Within r2SCAN+rVV10, C13H10O4S2 (P21/m) is found to have an electron effective mass of 3.00 m_0.